YMnPdSi2, (100) film, about 8 Å thick, with Cu for the outermost Mn / LDA / net magnetic moment: 0.27 μB/atom
Mn3Ga2Al (Cmmm, no. 65), (100) surface, film thickness 5.7 Å / HSE / net magnetic moment: 1.92 μB/atom